Co$_{2}$GaMo in I4/mmm, #139 by DFT (PBEsol) → ΔH$_{f}$ -0.1 eV/atom
V$_{4}$W in I4/m, #87 by MACE-MPA-0 (machine-learned potential) → ΔH$_{f}$ 0.0 eV/atom